DFT results

tetragonal LaMnAs [P4/nmm, #129], (100) facet, 6.0-Å-thick slab
functional: PBE
remark: doubtful: it includes the strain energy of another functional's geometry
surface energy: 0.93 J/m2

cubic ordered CdTe0.25S0.75 [P-43m, #215], As substitutional on S (As_S), substitution level 1/12
functional: PBE+D4
calculated max. energy gap near E_F: 0.391 eV
calculated HOMO-LUMO gap: 0.000 eV

AuSbTe2 [R3m], (11-20) surface, 8.3 Å film
functional: RPBE
workfunction: 4.92 eV

Ag2In5, (001) film, about 7 Å thick ({210} on the underlying cubic axes), with Al for the outermost In
functional: PBEsol
average DOS within approximately ±0.2 eV of the Fermi level: 0.432 states/eV per atom

tetragonal ordered In0.5Al0.5P [P-4m2, #115], Si substitutional on Al (Si_Al), substitution level 1/8
functional: PBE
remark: doubtful
total spin magnetic moment of the cell: 0.006 μB
maximum local spin moment: 0.000 μB

orthorhombic MoSi2C3 [Imm2, #44], (010) facet, 4.8-Å-thick slab
functional: PBEsol
surface energy: 1.77 J/m2

CaSnTe2 [P4/mmm]
functional: PBEsol
mass per unit volume: 5.465 g/cc
mean NN distance: 3.150 Å
average distance between Sn and its 6 nearest neighbours: 3.157 Å
average distance between Ca and its 6 nearest neighbours: 3.157 Å

tetragonal LiTiO2 [I4_1/amd, #141], neutral C interstitial (C_i), supercell size: 32 atoms, reference: pure elements
functional: PET-OMat-S (machine-learned potential)
formation energy E_f: 5.22 eV

ZrMoN2 [P-6m2]
functional: r2SCAN
average DOS within approximately ±0.4 eV of the Fermi level: 0.389 states/eV per atom

hexagonal ScCuSi [P-62m, #189], (10-10) facet, 5.5-Å-thick slab
functional: PBEsol
calculated electronic band gap: 0.00 eV

orthorhombic NbMoSe4 [Pmma, #51], Fe substitutional on Nb (Fe_Nb), 25% Fe-doped
functional: HSE06
total spin magnetic moment of the cell: 2.746 μB
maximum local spin moment: 3.280 μB

LaYO3 [C2/m], (001) surface, 22.9 Å film
functional: HSE06
electron affinity χ: 1.11 eV

α-tin monoxide [P4/nmm, #129], neutral vacancy on the Sn sublattice (V_Sn), (001) biaxial strain ε = +0.5%, 32-atom cell, O-rich limit
functional: vdW-DF-cx
remark: doubtful: it includes the strain energy of another functional's geometry
formation energy E_f: -0.06 eV

rhombohedral magnesium indium selenide [R-3m, #166]
functional: vdW-DF-cx
volume: 27.7 Å³ per atom

orthorhombic TiMoN [Imma, #74], (100) facet, 8.3-Å-thick slab
functional: PBEsol
mean NN distance: 2.010 Å
slab thickness between the outermost nuclei: 6.476 Å
minimum distance between any two atoms: 1.923 Å

Hg5Se2Te3 [R3m], (11-20) surface, 9.0 Å film
functional: PBEsol
ionisation energy: 5.03 eV